| formula | system | method | remark | XPS chemical shift ΔE_b of the O 1s level relative to its mean in the defect-free film [eV] |
|---|---|---|---|---|
| amorphous Ga-Zn oxide (Ga:Zn = 2:1) | O atom (neighbours Ga at 1.82 Å (which has 4 O), Ga at 1.84 Å (4 O), Zn at 2.05 Å (4 O)), defect-free, quenched sample 4 | r2SCAN ΔSCF | not checked against measurements; a learned potential made the glass | -0.07 |